Relaxed structures from a DFT study of a neutral B atom on In's site in clean InN(10-10)

They can include metastable forms and reference structures, such as a clean host or a free molecule. Learned potentials proposed many of the starting structures, and made any amorphous part.

A slab (BH16In79N80), relaxed in r2SCAN+rVV10 with the first 48 atoms held:
176
Lattice="14.1508 0 0 0 11.4112 0 0 0 27.5" pbc="T T F"
H 0 5.147 6
H 3.538 5.147 6
H 7.075 5.147 6
H 10.613 5.147 6
H 0 10.852 6
H 3.538 10.852 6
H 7.075 10.852 6
H 10.613 10.852 6
H 0 2.487 6.701
H 3.538 2.487 6.701
H 7.075 2.487 6.701
H 10.613 2.487 6.701
H 0 8.193 6.701
H 3.538 8.193 6.701
H 7.075 8.193 6.701
H 10.613 8.193 6.701
In 0 0 7.658
In 3.538 0 7.658
In 7.075 0 7.658
In 10.613 0 7.658
N 0 2.165 7.658
N 3.538 2.165 7.658
N 7.075 2.165 7.658
N 10.613 2.165 7.658
In 0 5.706 7.658
In 3.538 5.706 7.658
In 7.075 5.706 7.658
In 10.613 5.706 7.658
N 0 7.87 7.658
N 3.538 7.87 7.658
N 7.075 7.87 7.658
N 10.613 7.87 7.658
In 1.769 2.853 8.68
In 5.307 2.853 8.68
In 8.844 2.853 8.68
In 12.382 2.853 8.68
N 1.769 5.018 8.68
N 5.307 5.018 8.68
N 8.844 5.018 8.68
N 12.382 5.018 8.68
In 1.769 8.558 8.68
In 5.307 8.558 8.68
In 8.844 8.558 8.68
In 12.382 8.558 8.68
N 1.769 10.723 8.68
N 5.307 10.723 8.68
N 8.844 10.723 8.68
N 12.382 10.723 8.68
N 1.758 2.139 10.701
N 5.307 2.14 10.702
N 8.855 2.139 10.701
N 12.382 2.141 10.707
In 1.761 5.673 10.718
In 5.307 5.672 10.718
In 8.852 5.673 10.718
In 12.382 5.672 10.719
N 1.763 7.847 10.703
N 5.307 7.847 10.703
N 8.85 7.847 10.703
N 12.382 7.847 10.705
In 1.764 11.377 10.721
In 5.307 11.377 10.72
In 8.849 11.377 10.721
In 12.382 11.377 10.724
In 3.529 2.832 11.725
In 7.084 2.832 11.725
N 3.533 4.994 11.74
N 7.08 4.994 11.74
In 3.534 8.537 11.733
In 7.079 8.537 11.733
In 10.616 8.538 11.745
In 14.148 8.538 11.745
N 3.535 10.699 11.749
N 7.078 10.699 11.749
In 10.616 2.829 11.752
In 14.148 2.829 11.752
N 10.617 4.993 11.757
N 14.147 4.993 11.757
N -0.001 10.702 11.765
N 10.614 10.702 11.765
N 3.522 2.137 13.762
N 7.091 2.137 13.762
N 10.616 2.14 13.8
N 14.148 2.14 13.8
In 3.525 5.678 13.778
In 7.088 5.678 13.778
In 10.622 5.676 13.797
In 14.142 5.676 13.797
N 3.529 7.844 13.774
N 7.084 7.844 13.774
N 10.616 7.845 13.788
N 14.148 7.845 13.788
In 0 11.383 13.809
In 3.533 11.384 13.789
In 7.081 11.384 13.789
In 10.614 11.383 13.809
In 5.307 2.837 14.738
In 1.773 2.827 14.814
In 8.841 2.827 14.814
In 12.382 2.832 14.828
N 1.761 4.989 14.803
N 5.307 4.996 14.767
N 8.852 4.989 14.803
N 12.382 4.995 14.836
In 1.768 8.545 14.799
In 5.307 8.537 14.774
In 8.845 8.545 14.799
In 12.382 8.538 14.814
N 1.773 10.706 14.831
N 5.307 10.693 14.793
N 8.84 10.706 14.831
N 12.382 10.701 14.832
N 5.307 2.113 16.755
In 5.307 5.681 16.813
N 5.307 7.849 16.825
N 1.772 7.85 16.85
N 8.841 7.85 16.85
In 5.307 11.362 16.846
N 1.794 2.129 16.876
N 8.819 2.129 16.877
N 12.382 2.143 16.891
In 1.755 5.679 16.851
In 8.858 5.679 16.851
In 12.382 5.664 16.899
N 12.382 7.836 16.864
In 1.785 11.366 16.896
In 8.828 11.366 16.896
In 12.382 11.378 16.889
In 3.602 2.858 17.79
In 7.011 2.858 17.79
N 3.535 5.004 17.797
N 7.078 5.004 17.797
In 0.003 8.546 17.842
In 3.549 8.542 17.831
In 7.064 8.542 17.831
In 10.61 8.546 17.842
In 0.024 2.853 17.853
In 10.589 2.853 17.853
N 0.01 5.007 17.898
N 10.603 5.007 17.898
N 0.004 10.702 17.889
N 3.562 10.706 17.913
N 7.051 10.706 17.913
N 10.61 10.701 17.889
N 0.093 2.132 19.95
N 10.52 2.132 19.95
N 3.963 2.231 19.914
N 6.65 2.231 19.914
In 3.59 5.544 19.931
In 7.023 5.544 19.931
N 3.57 7.717 19.913
N 7.043 7.717 19.913
N 0.029 7.815 19.945
N 10.584 7.815 19.945
In 3.65 0.049 20.02
In 6.963 0.049 20.02
In 0.038 5.638 20.032
In 10.575 5.638 20.033
In 0.021 11.382 20.001
In 10.592 11.382 20.001
B 5.307 2.994 20.181
N 5.307 4.391 20.411
In 1.986 2.935 20.638
In 8.627 2.935 20.638
In 1.83 8.719 20.638
In 8.783 8.719 20.638
In 12.382 2.961 20.668
In 5.306 8.675 20.651
In 12.382 8.696 20.665
N 1.829 4.954 20.908
N 8.784 4.953 20.908
N 12.382 4.989 20.901
N 12.382 10.729 20.905
N 1.838 10.757 20.858
N 8.775 10.757 20.858
N 5.307 10.658 21.02

A slab (BH16In79N80), relaxed in r2SCAN+rVV10 with the first 48 atoms held:
176
Lattice="14.1508 0 0 0 11.4112 0 0 0 27.5" pbc="T T F"
H 0 5.147 6
H 3.538 5.147 6
H 7.075 5.147 6
H 10.613 5.147 6
H 0 10.852 6
H 3.538 10.852 6
H 7.075 10.852 6
H 10.613 10.852 6
H 0 2.487 6.701
H 3.538 2.487 6.701
H 7.075 2.487 6.701
H 10.613 2.487 6.701
H 0 8.193 6.701
H 3.538 8.193 6.701
H 7.075 8.193 6.701
H 10.613 8.193 6.701
In 0 0 7.658
In 3.538 0 7.658
In 7.075 0 7.658
In 10.613 0 7.658
N 0 2.165 7.658
N 3.538 2.165 7.658
N 7.075 2.165 7.658
N 10.613 2.165 7.658
In 0 5.706 7.658
In 3.538 5.706 7.658
In 7.075 5.706 7.658
In 10.613 5.706 7.658
N 0 7.87 7.658
N 3.538 7.87 7.658
N 7.075 7.87 7.658
N 10.613 7.87 7.658
In 1.769 2.853 8.68
In 5.307 2.853 8.68
In 8.844 2.853 8.68
In 12.382 2.853 8.68
N 1.769 5.018 8.68
N 5.307 5.018 8.68
N 8.844 5.018 8.68
N 12.382 5.018 8.68
In 1.769 8.558 8.68
In 5.307 8.558 8.68
In 8.844 8.558 8.68
In 12.382 8.558 8.68
N 1.769 10.723 8.68
N 5.307 10.723 8.68
N 8.844 10.723 8.68
N 12.382 10.723 8.68
N 1.767 2.139 10.7
N 5.308 2.139 10.7
N 8.845 2.138 10.699
N 12.381 2.138 10.699
In 1.767 5.672 10.72
In 5.308 5.672 10.72
In 8.844 5.672 10.721
In 12.382 5.672 10.721
N 1.767 7.846 10.703
N 5.309 7.846 10.703
N 8.844 7.847 10.704
N 12.382 7.847 10.704
In 1.768 11.376 10.722
In 5.307 11.376 10.722
In 8.84 11.375 10.723
In 12.386 11.375 10.723
In 3.538 2.831 11.729
In 7.078 2.829 11.733
In 10.613 2.831 11.732
In 14.148 2.829 11.733
N 3.538 4.993 11.749
In 0 8.537 11.741
In 3.538 8.537 11.734
In 7.076 8.537 11.741
In 10.613 8.534 11.74
N 10.613 10.696 11.749
N -0.001 4.994 11.756
N 7.076 4.994 11.756
N 10.613 4.995 11.755
N 0.004 10.7 11.767
N 3.538 10.7 11.756
N 7.072 10.7 11.767
N 3.538 2.14 13.768
N 7.081 2.133 13.77
N 10.613 2.136 13.769
N 14.145 2.133 13.77
In 3.538 5.677 13.789
In 7.077 5.678 13.798
In 10.613 5.675 13.797
In 14.149 5.678 13.798
N -0.001 7.846 13.785
N 3.538 7.843 13.772
N 7.076 7.846 13.785
N 10.613 7.842 13.784
In 0.011 11.378 13.814
In 3.538 11.385 13.797
In 7.064 11.378 13.814
In 10.613 11.382 13.787
In 1.764 2.835 14.773
In 5.312 2.835 14.773
In 8.848 2.83 14.788
In 12.378 2.83 14.788
N 1.769 4.997 14.812
N 5.306 4.997 14.812
N 8.845 4.993 14.82
N 12.381 4.993 14.82
In 1.773 8.538 14.792
In 5.302 8.538 14.792
In 8.845 8.538 14.802
In 12.381 8.538 14.802
N 1.787 10.699 14.845
N 5.288 10.699 14.845
N 8.848 10.698 14.812
N 12.378 10.698 14.812
N 1.741 2.126 16.805
N 5.335 2.126 16.805
N 8.85 2.135 16.834
N 12.376 2.135 16.834
N 1.798 7.842 16.841
N 5.277 7.842 16.841
In 1.793 5.661 16.874
In 5.282 5.661 16.874
In 8.849 5.663 16.88
In 12.377 5.663 16.88
N 8.85 7.832 16.853
N 12.376 7.832 16.853
In 1.792 11.373 16.912
In 5.283 11.373 16.912
In 8.85 11.375 16.867
In 12.377 11.375 16.867
In 3.538 2.764 17.771
In 10.613 2.834 17.834
In 7.081 2.877 17.794
In 14.146 2.877 17.794
In 0.011 8.51 17.817
In 7.064 8.51 17.817
In 3.538 8.617 17.828
In 10.613 8.562 17.833
N 7.081 10.659 17.823
N 14.146 10.659 17.822
N 3.538 4.923 17.875
N 0.009 5.031 17.886
N 7.066 5.031 17.886
N 10.613 4.991 17.897
N 10.613 10.715 17.9
N 3.538 10.818 18.082
N 3.538 1.644 19.722
B 3.538 11.348 19.708
N 7.102 2.095 19.851
N 10.613 2.114 19.935
N 14.124 2.095 19.851
N 3.538 7.739 19.871
N 10.613 7.84 19.93
In 0.108 11.378 19.887
In 6.967 11.378 19.887
In 0.08 5.63 20.036
In 3.538 5.586 20.005
In 6.995 5.63 20.036
In 10.613 5.675 20.012
N 0.101 7.832 19.955
N 6.975 7.832 19.955
In 10.613 11.365 20.028
N 2.183 10.902 20.384
N 4.892 10.902 20.384
In 1.872 2.728 20.544
In 5.203 2.728 20.544
In 1.88 8.866 20.533
In 5.196 8.866 20.533
In 8.824 3.005 20.658
In 12.402 3.005 20.658
In 8.799 8.685 20.653
In 12.428 8.685 20.653
N 1.81 4.754 20.855
N 5.265 4.754 20.854
N 8.82 5.034 20.915
N 12.407 5.034 20.915
N 8.746 10.721 20.863
N 12.48 10.721 20.863

A slab (BH16In79N80), relaxed in r2SCAN+rVV10 with the first 48 atoms held:
176
Lattice="14.1508 0 0 0 11.4112 0 0 0 27.5" pbc="T T F"
H 0 5.147 6
H 3.538 5.147 6
H 7.075 5.147 6
H 10.613 5.147 6
H 0 10.852 6
H 3.538 10.852 6
H 7.075 10.852 6
H 10.613 10.852 6
H 0 2.487 6.701
H 3.538 2.487 6.701
H 7.075 2.487 6.701
H 10.613 2.487 6.701
H 0 8.193 6.701
H 3.538 8.193 6.701
H 7.075 8.193 6.701
H 10.613 8.193 6.701
In 0 0 7.658
In 3.538 0 7.658
In 7.075 0 7.658
In 10.613 0 7.658
N 0 2.165 7.658
N 3.538 2.165 7.658
N 7.075 2.165 7.658
N 10.613 2.165 7.658
In 0 5.706 7.658
In 3.538 5.706 7.658
In 7.075 5.706 7.658
In 10.613 5.706 7.658
N 0 7.87 7.658
N 3.538 7.87 7.658
N 7.075 7.87 7.658
N 10.613 7.87 7.658
In 1.769 2.853 8.68
In 5.307 2.853 8.68
In 8.844 2.853 8.68
In 12.382 2.853 8.68
N 1.769 5.018 8.68
N 5.307 5.018 8.68
N 8.844 5.018 8.68
N 12.382 5.018 8.68
In 1.769 8.558 8.68
In 5.307 8.558 8.68
In 8.844 8.558 8.68
In 12.382 8.558 8.68
N 1.769 10.723 8.68
N 5.307 10.723 8.68
N 8.844 10.723 8.68
N 12.382 10.723 8.68
N 1.768 2.141 10.701
N 5.308 2.141 10.701
N 8.83 2.146 10.715
N 12.396 2.146 10.715
In 1.765 5.671 10.717
In 5.31 5.671 10.717
In 8.84 5.669 10.721
In 12.386 5.669 10.721
N 1.766 7.845 10.7
N 5.309 7.844 10.7
N 8.841 7.845 10.703
N 12.385 7.845 10.703
In 1.769 11.38 10.717
In 5.307 11.38 10.717
In 8.84 11.381 10.72
In 12.386 11.381 10.72
In 3.538 2.834 11.729
In 10.613 2.833 11.731
N 3.538 4.997 11.741
N 10.613 4.994 11.747
In 0.003 8.541 11.737
In 3.538 8.534 11.728
In 7.073 8.541 11.737
In 10.613 8.538 11.73
N 3.538 10.693 11.74
N 10.613 10.701 11.744
In 0.018 2.828 11.767
In 7.057 2.828 11.767
N 0.001 4.99 11.756
N 7.074 4.99 11.756
N 0.004 10.705 11.757
N 7.072 10.705 11.757
N 3.538 2.11 13.746
N 0.056 2.144 13.832
N 7.019 2.144 13.832
N 10.613 2.142 13.776
In 0.011 5.678 13.796
In 3.538 5.693 13.775
In 7.064 5.678 13.796
In 10.613 5.678 13.787
N 0.009 7.847 13.777
N 7.066 7.847 13.777
N 10.613 7.845 13.771
N 3.538 7.859 13.772
In 0.014 11.384 13.801
In 3.538 11.361 13.779
In 7.061 11.384 13.801
In 10.613 11.384 13.783
In 8.831 2.838 14.775
In 12.395 2.838 14.775
N 1.782 4.984 14.788
N 5.293 4.984 14.788
N 8.841 4.998 14.799
N 12.385 4.998 14.799
In 1.773 8.531 14.809
In 5.303 8.531 14.809
In 8.842 8.538 14.78
In 12.384 8.538 14.78
N 1.776 10.707 14.835
N 5.299 10.707 14.834
N 8.843 10.699 14.793
N 12.383 10.699 14.794
In 1.853 2.833 14.851
In 5.222 2.833 14.85
N 8.794 2.137 16.821
N 12.433 2.137 16.821
N 1.788 7.719 16.824
N 5.287 7.718 16.824
N 8.832 7.846 16.832
N 12.395 7.846 16.832
In 8.827 11.372 16.847
In 12.399 11.372 16.847
In 1.839 0.073 16.865
In 5.236 0.073 16.865
In 1.836 5.529 16.874
In 5.239 5.528 16.874
In 8.829 5.669 16.856
In 12.397 5.669 16.856
N 2.15 2.284 16.983
N 4.925 2.284 16.983
In 0.104 2.836 17.741
In 6.972 2.836 17.741
B 3.537 2.854 17.729
In 10.613 2.84 17.775
N 3.538 4.496 17.799
N 10.613 4.996 17.844
In 0.043 8.548 17.773
In 3.538 8.511 17.754
In 7.032 8.547 17.773
In 10.613 8.561 17.791
N 3.538 10.623 17.798
N 0.052 10.722 17.813
N 7.023 10.721 17.813
N 10.613 10.721 17.848
N 0.012 4.983 17.853
N 7.063 4.983 17.853
N 3.538 2.214 19.279
In 3.538 0.058 19.803
N -0.001 2.108 19.812
N 7.076 2.108 19.812
N 3.538 7.776 19.837
N 10.613 2.133 19.867
In 3.538 5.614 19.899
N 0.03 7.844 19.877
N 7.046 7.844 19.877
N 10.613 7.828 19.876
In 0.001 11.379 19.942
In 7.075 11.379 19.942
In 0.017 5.683 19.971
In 7.059 5.683 19.971
In 10.613 5.672 19.966
In 10.613 11.389 19.971
In 1.838 2.998 20.338
In 5.237 2.998 20.337
In 8.82 3.017 20.589
In 12.406 3.017 20.59
In 8.835 8.703 20.623
In 12.392 8.704 20.623
In 1.809 8.755 20.59
In 5.266 8.755 20.59
N 1.818 10.787 20.823
N 5.258 10.787 20.823
N 1.789 4.971 20.853
N 5.287 4.971 20.853
N 8.835 5.035 20.891
N 12.391 5.035 20.891
N 8.836 10.726 20.882
N 12.39 10.726 20.882

A slab (BH16In79N80), relaxed in r2SCAN+rVV10 with the first 48 atoms held:
176
Lattice="14.1508 0 0 0 11.4112 0 0 0 27.5" pbc="T T F"
H 0 5.147 6
H 3.538 5.147 6
H 7.075 5.147 6
H 10.613 5.147 6
H 0 10.852 6
H 3.538 10.852 6
H 7.075 10.852 6
H 10.613 10.852 6
H 0 2.487 6.701
H 3.538 2.487 6.701
H 7.075 2.487 6.701
H 10.613 2.487 6.701
H 0 8.193 6.701
H 3.538 8.193 6.701
H 7.075 8.193 6.701
H 10.613 8.193 6.701
In 0 0 7.658
In 3.538 0 7.658
In 7.075 0 7.658
In 10.613 0 7.658
N 0 2.165 7.658
N 3.538 2.165 7.658
N 7.075 2.165 7.658
N 10.613 2.165 7.658
In 0 5.706 7.658
In 3.538 5.706 7.658
In 7.075 5.706 7.658
In 10.613 5.706 7.658
N 0 7.87 7.658
N 3.538 7.87 7.658
N 7.075 7.87 7.658
N 10.613 7.87 7.658
In 1.769 2.853 8.68
In 5.307 2.853 8.68
In 8.844 2.853 8.68
In 12.382 2.853 8.68
N 1.769 5.018 8.68
N 5.307 5.018 8.68
N 8.844 5.018 8.68
N 12.382 5.018 8.68
In 1.769 8.558 8.68
In 5.307 8.558 8.68
In 8.844 8.558 8.68
In 12.382 8.558 8.68
N 1.769 10.723 8.68
N 5.307 10.723 8.68
N 8.844 10.723 8.68
N 12.382 10.723 8.68
N 1.779 2.132 10.698
N 5.307 2.137 10.697
N 8.834 2.132 10.698
N 12.382 2.137 10.697
In 1.776 5.674 10.719
In 5.307 5.672 10.716
In 8.837 5.674 10.719
In 12.382 5.67 10.717
N 1.78 7.849 10.704
N 5.307 7.845 10.697
N 8.833 7.849 10.704
N 12.382 7.844 10.699
In 1.797 11.37 10.736
In 5.307 11.376 10.729
In 8.816 11.37 10.736
In 12.382 11.376 10.717
In 0.005 2.826 11.72
In 3.544 2.827 11.736
In 7.07 2.827 11.736
In 10.608 2.826 11.72
N 0.004 4.988 11.738
N 10.61 4.988 11.738
In 0.004 8.539 11.723
In 3.549 8.538 11.743
In 7.064 8.538 11.743
In 10.609 8.539 11.723
N 0.008 10.699 11.737
N 10.605 10.699 11.737
N 3.541 4.993 11.753
N 7.072 4.993 11.753
N 3.568 10.703 11.819
N 7.045 10.703 11.819
N 0.006 2.137 13.759
N 3.533 2.121 13.764
N 7.08 2.121 13.764
N 10.607 2.137 13.759
In 0.004 5.671 13.776
In 3.57 5.669 13.795
In 7.043 5.669 13.795
In 10.609 5.671 13.777
N 0.004 7.835 13.759
N 10.609 7.835 13.759
N 3.581 7.852 13.785
N 7.032 7.852 13.785
In 0.016 11.382 13.776
In 10.597 11.382 13.776
In 3.589 11.377 13.886
In 7.024 11.377 13.886
In 5.307 2.709 14.82
In 1.773 2.843 14.764
In 8.84 2.843 14.764
In 12.382 2.828 14.761
N 5.307 4.883 14.803
N 1.779 5.006 14.791
N 8.834 5.006 14.791
N 12.382 4.988 14.785
In 1.778 8.514 14.764
In 8.835 8.514 14.764
In 12.382 8.54 14.755
In 5.307 8.636 14.83
N 1.776 10.669 14.777
N 8.837 10.669 14.777
N 12.382 10.697 14.761
N 5.307 10.836 15.19
N 5.307 1.66 16.775
N 1.778 2.112 16.797
N 8.835 2.112 16.797
N 12.382 2.13 16.808
In 5.307 5.63 16.827
In 12.382 5.671 16.837
N 5.307 7.764 16.782
N 12.382 7.844 16.803
N 1.826 7.853 16.828
N 8.788 7.853 16.828
In 1.897 11.365 16.808
B 5.307 11.373 16.776
In 8.716 11.366 16.808
In 12.382 11.371 16.81
In 1.811 5.661 16.854
In 8.802 5.661 16.854
N 3.943 10.857 17.556
N 6.67 10.857 17.557
In 3.616 2.698 17.72
In 6.997 2.698 17.72
In 3.624 8.67 17.706
In 6.989 8.67 17.706
In 0.014 2.847 17.759
In 10.599 2.847 17.759
N 3.568 4.868 17.81
N 7.046 4.868 17.809
N 0.013 5.005 17.829
N 10.6 5.005 17.829
In 0.019 8.554 17.753
In 10.594 8.554 17.753
N 0.06 10.712 17.767
N 10.553 10.712 17.767
N 0.006 2.125 19.846
N 3.572 2.109 19.84
N 7.041 2.109 19.84
N 10.608 2.125 19.846
N 3.563 7.817 19.762
N 7.05 7.817 19.762
N 10.617 7.819 19.846
N 14.147 7.819 19.846
In 3.655 11.374 19.782
In 6.959 11.374 19.782
In 3.548 5.656 19.891
In 7.066 5.656 19.891
In 0.013 11.385 19.878
In 10.6 11.385 19.878
In 0.002 5.663 19.954
In 10.611 5.663 19.954
In 1.797 8.687 20.526
In 8.816 8.687 20.526
In 1.796 2.991 20.569
In 5.307 3.036 20.62
In 8.817 2.991 20.569
In 12.382 2.993 20.607
In 5.307 8.665 20.611
In 12.382 8.713 20.59
N 1.85 10.719 20.632
N 8.763 10.718 20.632
N 12.382 10.744 20.807
N 1.788 5.014 20.853
N 8.825 5.014 20.853
N 12.382 5.015 20.886
N 5.307 5.059 20.888
N 5.307 10.688 20.883

A slab (BH16In79N80), relaxed in r2SCAN+rVV10 with the first 48 atoms held:
176
Lattice="14.1508 0 0 0 11.4112 0 0 0 27.5" pbc="T T F"
H 0 5.147 6
H 3.538 5.147 6
H 7.075 5.147 6
H 10.613 5.147 6
H 0 10.852 6
H 3.538 10.852 6
H 7.075 10.852 6
H 10.613 10.852 6
H 0 2.487 6.701
H 3.538 2.487 6.701
H 7.075 2.487 6.701
H 10.613 2.487 6.701
H 0 8.193 6.701
H 3.538 8.193 6.701
H 7.075 8.193 6.701
H 10.613 8.193 6.701
In 0 0 7.658
In 3.538 0 7.658
In 7.075 0 7.658
In 10.613 0 7.658
N 0 2.165 7.658
N 3.538 2.165 7.658
N 7.075 2.165 7.658
N 10.613 2.165 7.658
In 0 5.706 7.658
In 3.538 5.706 7.658
In 7.075 5.706 7.658
In 10.613 5.706 7.658
N 0 7.87 7.658
N 3.538 7.87 7.658
N 7.075 7.87 7.658
N 10.613 7.87 7.658
In 1.769 2.853 8.68
In 5.307 2.853 8.68
In 8.844 2.853 8.68
In 12.382 2.853 8.68
N 1.769 5.018 8.68
N 5.307 5.018 8.68
N 8.844 5.018 8.68
N 12.382 5.018 8.68
In 1.769 8.558 8.68
In 5.307 8.558 8.68
In 8.844 8.558 8.68
In 12.382 8.558 8.68
N 1.769 10.723 8.68
N 5.307 10.723 8.68
N 8.844 10.723 8.68
N 12.382 10.723 8.68
N 1.764 2.113 10.683
N 5.311 2.113 10.683
N 8.841 2.139 10.695
N 12.385 2.139 10.695
In 1.804 5.665 10.72
In 5.271 5.665 10.72
In 8.841 5.668 10.714
In 12.385 5.668 10.714
N 8.842 7.837 10.694
N 12.384 7.837 10.694
N 1.814 7.858 10.706
N 5.261 7.858 10.706
In 8.833 11.378 10.714
In 12.393 11.378 10.714
In 1.819 11.36 10.771
In 5.257 11.36 10.771
In 0.009 2.84 11.704
In 7.066 2.84 11.704
In 10.613 2.827 11.717
N 3.538 4.868 11.739
N 0.015 5.003 11.728
N 7.061 5.003 11.728
N 10.613 4.987 11.733
In 0.012 8.514 11.707
In 7.064 8.514 11.707
In 10.613 8.54 11.711
N 0.014 10.668 11.704
N 7.061 10.668 11.703
N 10.613 10.698 11.721
In 3.538 2.686 11.762
In 3.538 8.644 11.775
N 3.538 10.845 12.124
N 3.538 1.656 13.717
N 0.014 2.117 13.727
N 7.061 2.117 13.727
In 3.538 5.636 13.742
N 3.538 7.766 13.716
N 10.613 7.85 13.75
In 0.137 11.374 13.717
B 3.538 11.388 13.709
In 6.938 11.374 13.717
N 10.613 2.129 13.752
In 0.042 5.669 13.772
In 7.033 5.67 13.772
In 10.613 5.68 13.765
N 0.056 7.854 13.759
N 7.019 7.855 13.759
In 10.613 11.375 13.757
N 2.167 10.841 14.503
N 4.908 10.842 14.503
In 1.843 2.696 14.69
In 5.233 2.696 14.69
In 8.825 2.827 14.73
In 12.402 2.827 14.73
N 1.798 4.873 14.742
N 5.277 4.874 14.742
In 8.818 8.541 14.729
In 12.408 8.541 14.729
In 1.853 8.642 14.682
In 5.222 8.643 14.682
N 8.767 10.706 14.709
N 12.459 10.706 14.709
N 8.828 4.993 14.754
N 12.398 4.993 14.754
N 1.786 7.846 16.706
N 5.289 7.846 16.706
In 1.863 11.369 16.664
In 5.212 11.37 16.664
N 1.791 2.116 16.764
N 5.284 2.116 16.764
N 8.836 2.132 16.774
N 12.39 2.132 16.774
In 1.781 5.661 16.762
In 5.294 5.661 16.762
In 8.838 5.668 16.809
In 12.388 5.668 16.809
N 8.837 7.837 16.772
N 12.389 7.837 16.772
In 8.818 11.376 16.766
In 12.408 11.376 16.766
In 0.023 2.847 17.718
In 7.052 2.847 17.718
In 10.613 2.846 17.731
In 3.538 2.861 17.749
In 0.028 8.549 17.707
In 3.538 8.526 17.74
In 7.047 8.549 17.707
In 10.613 8.553 17.727
N 0.077 10.707 17.688
N 6.999 10.707 17.688
N 10.613 10.71 17.744
N 0.02 5.003 17.795
N 3.538 5.016 17.811
N 7.055 5.003 17.795
N 10.613 4.999 17.806
N 3.538 10.675 17.791
N 0.011 2.118 19.802
N 3.538 2.12 19.828
N 7.064 2.118 19.802
N 10.613 2.121 19.817
N 0.017 7.823 19.799
N 3.538 7.818 19.83
N 7.059 7.823 19.799
N 10.613 7.819 19.818
In 0.034 11.376 19.83
In 7.041 11.376 19.83
In 0.011 5.667 19.914
In 3.538 5.665 19.936
In 7.064 5.667 19.914
In 10.613 5.664 19.927
In 3.538 11.378 19.89
In 10.613 11.381 19.864
In 8.834 8.704 20.545
In 12.392 8.705 20.546
In 1.768 2.994 20.595
In 5.307 2.994 20.595
In 8.836 2.991 20.567
In 12.39 2.991 20.567
In 1.771 8.713 20.583
In 5.304 8.713 20.583
N 8.822 10.732 20.748
N 12.404 10.732 20.749
N 8.836 5.013 20.843
N 12.39 5.013 20.843
N 1.768 10.736 20.833
N 5.307 10.736 20.833
N 1.768 5.016 20.871
N 5.307 5.016 20.871
